According to r2SCAN, Ti3Pd2Cu2As4 (Pm) has a formation energy of -0.6 eV per atom.
According to r2SCAN, MgCoRh2N (P4/mmm) has a formation energy of -0.2 eV per atom.
According to r2SCAN, NiCu₂ (#164) has a formation energy of 0.0 eV per atom.
According to r2SCAN, Yb₂P₂O₇ (#12) has a formation energy of -2.9 eV per atom.